First-principles data

formula  symmetry  system  method  remark  result
α-cristobalite SiO2(101) at a single-silanol coverage of 4.9 groups/nm²  -  etch step (*O)3SiF + CF4(g) → (*O)2SiF2 + *OCF3 (CF4 breaking the Si-O back bond), 1.63 nm² surface cell  HSE06-D3(BJ)//r²SCAN+rVV10 with a ωB97M-V cluster correction  not checked against measurements  adsorption energy ΔE_ads of the unreacted species (more negative = more strongly bound) -0.18 eV; ΔE (separated reactants → product) 0.45 eV
gaseous dimanganese decacarbonyl (Mn2(CO)10)  -  Mn atom (bonded to 5 C and Mn; one of 2 alike), in the isolated-molecule limit  r²SCAN ΔSCF on r²SCAN+rVV10 geometries  its lab check passed, but lacked some of these elements; its calibration, in a metal, may not carry over; less sure for a transition metal in a compound  Mn 2p3/2 core ionization energy (vacuum-level reference, calibrated using one measured peak) 646.85 eV
diamond cubic Si  Fd-3m  Nb at a substitutional site, charge state +1, off-center Nb, free-carrier scattering neglected  r²SCAN + T-matrix and Boltzmann transport  this method missed its lab check on dopants that give free carriers; rough, as it's largely extrapolated to long waves  300 K lattice thermal conductivity at a defect density of 1E21 cm-3 22.5 W/m-K
gaseous Rh(Me-amd)(C2H4)2⁻  -  doublet, anion of: (N,N'-dimethylacetamidinato)bis(ethylene)rhodium  ωB97X-D3(BJ)  -  Hirshfeld charge on Rh 0.34 e; Hirshfeld charge on the N,N'-dimethylacetamidinato ligand -0.52 e; Hirshfeld charge on each ethylene ligand -0.41 e; Rh Hirshfeld spin population 0.91; Hirshfeld spin population on the N,N'-dimethylacetamidinato ligand 0.10; Hirshfeld spin population on each ethylene ligand 0.00
dissociation of adsorbed cyclo[CCHCHCHCH] into cyclo[CCCHCHCH]* and H* on Co/Si-terminated CoSi(100)  -  -  optB88-vdW//rev-vdW-DF2  the same calculation in rev-vdW-DF2 missed its lab check  energy barrier for the surface reaction from the adsorbed initial state 0.89 eV
amorphous Al2O3 with 7.2×10¹⁴ OH/cm²  -  reaction Ru(tmm)(CO)3 → Ru(tmm)(CO)2* + CO (Ru(tmm)(CO)3 = tricarbonyl(trimethylenemethane)ruthenium) at a full inhibitor layer of acetylacetone (enol) (bound by Hacac + OH* → C5H7O2* + H2O; 3.6 per nm²), less one molecule per cell,, cell footprint 1.11 nm², gas pressure set to 10 Pa  transition-state theory on ωB97M-V//r²SCAN+rVV10  not checked against measurements; an unconfirmed saddle; one patch of a glass that a learned potential made; the slab has a lower form; with estimated vibrations  log10(k/s⁻¹) from the adsorbed state at 250 °C -4.8
Si4O5N2 on a Si(001) substrate  -  Si dangling bond (backed by three Si, a model of the Pb1 centre) near the interface, depth in Si = 1.1 Å, relative to interface 2  DFT-HSE06  one site in one model  integrated spin density in charge state +1 0.00 Bohr magnetons; shortest bond length of the Si atom, to Si, charge state +1 2.273 Å; atomic charge of Si in the intrinsic atomic orbital basis, charge state +1 0.18 e
gas-phase release of a singly charged fluorine cation from BiF2⁺ to form BiF  -  -  ωB97M-V//ωB97X-D3(BJ)  not checked against measurements  dissociation energy at 0 K 12.50 eV
the gas-phase abstraction TiF4 + SiCl3 → TiF3 + SiCl3F  -  -  ωB97M-V//ωB97X-D3(BJ)  this method missed its lab check on activation energies  298 K activation enthalpy for the doublet channel measured from the separated-reactant asymptote 32.5 kJ mol⁻¹
the gas-phase ion-pair formation e⁻ + AsH2Me → AsHMe⁺ + H⁻ + e⁻  -  -  B2GP-PLYP-D3(BJ)//ωB97X-D3(BJ)  not checked against measurements  thermochemical threshold at 0 K 10.97 eV
PF3 adlayer on the Ru(0001) surface  -  surface cell area 1.02 nm²  RPBE//rev-vdW-DF2  -  integral adsorption energy per adsorbate at 6.9 nm⁻² (negative if bound) 0.01 eV
TiHNF(ads) → TiHN(ads) + F(ads) on TiN(100) with mixed N/Ti termination  -  -  rev-vdW-DF2  this method missed its lab check  energy barrier for the surface reaction from the adsorbed initial state 1.91 eV